Computed values

Task: estimate the HSE06 on r2SCAN geometries result for an O atom (bonded to 3 Ga and 1 Zn; 3.76 Å from the defect) at interstitial H (charge -1; as H on metal; nearest metals In at 1.9 Å, In at 2.0 Å, Ga at 2.8 Å, Ga at 3.0 Å and In at 3.3 Å) in non-crystalline In–Ga–Zn oxide with [In]:[Ga]:[Zn] = 2:2:1 (remark: such values missed their lab check; a learned potential made the glass; usually not the lowest form at this charge; the sign means little, as η is near 1).
Answer: nuclear quadrupole coupling constant C_Q of ¹⁷O 1.91 MHz

Q: What does HSE06 on r2SCAN geometries give for an O atom (bonded to 1 In and 2 Ga; 3.59 Å from the defect) at an O vacancy (charge 0; the missing O was bonded to 3 In; nearest metals In at 1.6 Å, In at 2.0 Å, In at 2.2 Å, Ga at 3.0 Å and Zn at 3.2 Å) in amorphous In-Ga-Zn oxide (In:Ga:Zn = 4:2:3) (remark: such values missed their lab check; a learned potential made the glass)?
A: The nuclear quadrupole coupling constant C_Q of ¹⁷O is 5.38 MHz.

Task: estimate the r²SCAN result for an O atom (bonded to 2 In and 1 Ga; 3.19 Å from the defect) at an O vacancy holding one H (charge -1; as H on metal; the missing O was bonded to 1 In, 2 Ga and 1 Zn; nearest metals Ga at 1.8 Å, Ga at 2.1 Å, In at 2.3 Å, Zn at 2.4 Å and In at 3.7 Å) in InGaZnO4 with an amorphous structure (remark: such values missed their lab check; a learned potential made the glass; metals trap two of the electrons, and in HSE06 such forms are almost never as stable as charge +1).
Answer: nuclear quadrupole coupling constant C_Q of ¹⁷O 4.52 MHz and quadrupolar asymmetry parameter η_Q 0.83

Task: estimate the LAK on r2SCAN geometries result for an O atom (bonded to 2 In and 2 Ga; to 2 In and 1 Ga without the defect; 2.51 Å from the defect) at an O vacancy holding two H (charge 0; as two H on metals; the missing O was bonded to 1 In and 2 Ga; nearest metals Ga at 1.9 Å, Ga at 2.0 Å, In at 2.3 Å, In at 3.2 Å and Ga at 3.2 Å) in amorphous In-Ga oxide (In:Ga = 3:1) (remark: such values missed their lab check; a learned potential made the glass).
Answer: nuclear quadrupole coupling constant C_Q of ¹⁷O 2.63 MHz

Task: estimate the r²SCAN result for an O atom (bonded to 1 In and 2 Ga; 3.76 Å from the defect) at an O vacancy holding two H (charge +2; as one H on metal and a hydroxyl; the missing O was bonded to 3 Ga; nearest metals Ga at 2.0 Å, Ga at 2.2 Å, Ga at 2.6 Å, Ga at 3.2 Å and Ga at 3.4 Å) in amorphous InGaO_x (In/Ga = 1/5) (remark: such values missed their lab check; a learned potential made the glass).
Answer: nuclear quadrupole coupling constant C_Q of ¹⁷O 6.43 MHz and quadrupolar asymmetry parameter η_Q 0.21

Task: estimate the r²SCAN result for an O atom (bonded to 2 In and 1 Ga; 3.72 Å from the defect) at interstitial H (charge -1; as a hydroxyl; nearest metals Zn at 2.3 Å, Zn at 2.4 Å, In at 2.5 Å, Ga at 2.6 Å and Ga at 2.8 Å) in amorphous In-Ga-Zn oxide (In:Ga:Zn = 1:1:2) (remark: such values missed their lab check; a learned potential made the glass; it may ionize in a larger cell; metals trap two of the electrons, and in HSE06 such forms are almost never as stable as charge +1).
Answer: nuclear quadrupole coupling constant C_Q of ¹⁷O 5.22 MHz and quadrupolar asymmetry parameter η_Q 0.16

Task: estimate the r²SCAN result for an O atom (bonded to 4 In at 2.10 to 2.39 Å) in In2O3 with an amorphous structure (quenched structure 3, no defects) (remark: such values missed their lab check; a learned potential made the glass).
Answer: nuclear quadrupole coupling constant C_Q of ¹⁷O 2.77 MHz and quadrupolar asymmetry parameter η_Q 0.29

Task: estimate the HSE06 on r2SCAN geometries result for an O atom (bonded to 1 Ga and 3 Zn at 1.90 to 2.09 Å) in non-crystalline In–Ga–Zn oxide with [In]:[Ga]:[Zn] = 1:3:6 (quenched structure 4, no defects) (remark: such values missed their lab check; a learned potential made the glass).
Answer: nuclear quadrupole coupling constant C_Q of ¹⁷O -2.03 MHz

Q: What does r2SCAN with semicore states give for an O atom (bonded to 1 In and 2 Ga at 1.81 to 2.16 Å) in non-crystalline In–Ga–Zn oxide with [In]:[Ga]:[Zn] = 2:1:1 (quenched structure 2, no defects) (remark: such values missed their lab check; a learned potential made the glass)?
A: The nuclear quadrupole coupling constant C_Q of ¹⁷O is -4.94 MHz.

Q: What does HSE06 on r2SCAN geometries give for an O atom (bonded to 1 In, 1 Ga and 2 Zn at 1.91 to 2.11 Å) in non-crystalline In–Ga–Zn oxide with [In]:[Ga]:[Zn] = 3:1:2 (quenched structure 1, no defects) (remark: such values missed their lab check; a learned potential made the glass)?
A: The nuclear quadrupole coupling constant C_Q of ¹⁷O is 1.78 MHz.

Q: What does LAK on r2SCAN geometries give for an O atom (bonded to 2 In and 2 Ga; 3.97 Å from the defect) at interstitial H (charge -1; as H on metal; nearest metals Ga at 1.6 Å, Ga at 2.0 Å, Ga at 2.8 Å, In at 3.2 Å and In at 3.2 Å) in amorphous InGaO_x (In/Ga = 1/1) (remark: such values missed their lab check; a learned potential made the glass; usually not the lowest form at this charge)?
A: The nuclear quadrupole coupling constant C_Q of ¹⁷O is 3.58 MHz.

Q: What does HSE06 on r2SCAN geometries give for an O atom (bonded to 3 In; 3.30 Å from the defect) at interstitial H (charge +1; as a hydroxyl; nearest metals Ga at 2.4 Å, Ga at 2.7 Å, In at 2.8 Å, Ga at 3.1 Å and Ga at 3.4 Å) in non-crystalline In–Ga–Zn oxide with [In]:[Ga]:[Zn] = 3:2:1 (remark: such values missed their lab check; a learned potential made the glass)?
A: The nuclear quadrupole coupling constant C_Q of ¹⁷O is 4.48 MHz.

Q: What does r2SCAN with semicore states give for an O atom (bonded to 3 Ga at 1.85 to 1.98 Å) (the lower in coupling of 2 such) in amorphous Ga2O3 (defect-free, quenched sample 4) (remark: such values missed their lab check; a learned potential made the glass)?
A: The nuclear quadrupole coupling constant C_Q of ¹⁷O is 5.31 MHz.

Q: What does HSE06 on r2SCAN geometries give for an O atom (bonded to 2 In and 1 Ga at 1.82 to 2.10 Å) in non-crystalline In–Ga–Zn oxide with [In]:[Ga]:[Zn] = 10:1:1 (quenched structure 2, no defects) (remark: such values missed their lab check; a learned potential made the glass)?
A: The nuclear quadrupole coupling constant C_Q of ¹⁷O is 5.43 MHz.

Task: estimate the r²SCAN result for an O atom (bonded to 4 Zn; 3.89 Å from the defect) at an O vacancy (charge 0; the missing O was bonded to 2 In and 2 Zn; nearest metals In at 1.7 Å, Zn at 2.3 Å, In at 2.5 Å, Zn at 2.6 Å and Zn at 3.1 Å) in amorphous InZnO_x (In/Zn = 1/3) (remark: such values missed their lab check; a learned potential made the glass; it may ionize in a larger cell; includes a lasting rearrangement of the glass; the sign means little, as η is near 1).
Answer: nuclear quadrupole coupling constant C_Q of ¹⁷O 1.91 MHz and quadrupolar asymmetry parameter η_Q 0.90

Task: estimate the r²SCAN result for an O atom (bonded to 2 In and 2 Zn; 3.17 Å from the defect) at an O vacancy holding one H (charge +1; as H on metal; the missing O was bonded to 2 In and 2 Zn; nearest metals Zn at 2.2 Å, In at 2.2 Å, Zn at 2.6 Å, Zn at 2.6 Å and In at 2.7 Å) in non-crystalline In–Ga–Zn oxide with [In]:[Ga]:[Zn] = 5:1:6 (remark: such values missed their lab check; a learned potential made the glass).
Answer: nuclear quadrupole coupling constant C_Q of ¹⁷O 3.22 MHz and quadrupolar asymmetry parameter η_Q 0.60

Q: What does HSE06 on r2SCAN geometries give for an O atom (bonded to 1 In and 2 Ga at 1.90 to 2.07 Å) in non-crystalline In–Ga–Zn oxide with [In]:[Ga]:[Zn] = 1:3:2 (quenched structure 7, no defects) (remark: such values missed their lab check; a learned potential made the glass)?
A: The nuclear quadrupole coupling constant C_Q of ¹⁷O is 5.08 MHz.

Task: estimate the r²SCAN result for an O atom (bonded to 2 In and 2 Zn at 1.91 to 2.12 Å) in amorphous InZnO_x (In/Zn = 1/1) (quenched structure 1, no defects) (remark: such values missed their lab check; a learned potential made the glass).
Answer: nuclear quadrupole coupling constant C_Q of ¹⁷O -1.54 MHz and quadrupolar asymmetry parameter η_Q 0.66

Q: What does LAK on r2SCAN geometries give for an O atom (neighbours Zn at 1.98 Å (which has 4 O), In at 2.14 Å (5 O), In at 2.20 Å (5 O), In at 2.27 Å (6 O); 2.69 Å from the defect) at an O vacancy holding one H (charge +1; as H on metal; the missing O was bonded to 3 In and 1 Ga; nearest metals Ga at 1.8 Å, In at 2.2 Å, In at 2.3 Å, In at 2.3 Å and In at 3.4 Å) in non-crystalline In–Ga–Zn oxide with [In]:[Ga]:[Zn] = 5:1:3 (remark: such values missed their lab check; a learned potential made the glass)?
A: The nuclear quadrupole coupling constant C_Q of ¹⁷O is 2.76 MHz and the quadrupolar asymmetry parameter η_Q is 0.54.

Task: estimate the HSE06 on r2SCAN geometries result for an O atom (bonded to 1 In and 2 Ga; 2.63 Å from the defect) at an O vacancy holding two H (charge +2; as one H on metal and a hydroxyl; the missing O was bonded to 1 In and 2 Ga; nearest metals Ga at 1.6 Å, Ga at 2.0 Å, In at 2.6 Å, Ga at 3.2 Å and Ga at 3.3 Å) in amorphous In-Ga-Zn oxide (In:Ga:Zn = 1:4:1) (remark: such values missed their lab check; a learned potential made the glass).
Answer: nuclear quadrupole coupling constant C_Q of ¹⁷O 5.63 MHz

Task: estimate the r²SCAN result for an O atom (bonded to 3 Ga at 1.86 to 1.90 Å) (the 3rd highest in coupling of 3 such) in amorphous GaZnO_x (Ga/Zn = 5/1) (quenched structure 2, no defects) (remark: such values missed their lab check; a learned potential made the glass).
Answer: nuclear quadrupole coupling constant C_Q of ¹⁷O 4.59 MHz and quadrupolar asymmetry parameter η_Q 0.34

Q: What does HSE06 on r2SCAN geometries give for an O atom (bonded to 2 In, 1 Ga and 1 Zn; 2.78 Å from the defect) at an O vacancy holding two H (charge 0; as two H on metals; the missing O was bonded to 3 In and 1 Ga; nearest metals In at 2.2 Å, In at 2.2 Å, In at 2.2 Å, Ga at 2.3 Å and In at 3.1 Å) in non-crystalline In–Ga–Zn oxide with [In]:[Ga]:[Zn] = 4:1:1 (remark: such values missed their lab check; a learned potential made the glass)?
A: The nuclear quadrupole coupling constant C_Q of ¹⁷O is -2.98 MHz.

Q: What does LAK on r2SCAN geometries give for an O atom (bonded to 3 In and 1 Zn; 3.89 Å from the defect) at interstitial H (charge -1; as a hydroxyl; nearest metals In at 2.7 Å, In at 2.8 Å, In at 2.9 Å, In at 3.0 Å and Zn at 3.1 Å) in non-crystalline In–Ga–Zn oxide with [In]:[Ga]:[Zn] = 3:1:1 (remark: such values missed their lab check; a learned potential made the glass; metals trap two of the electrons, and in HSE06 such forms are almost never as stable as charge +1; includes a lasting rearrangement of the glass)?
A: The nuclear quadrupole coupling constant C_Q of ¹⁷O is 2.40 MHz.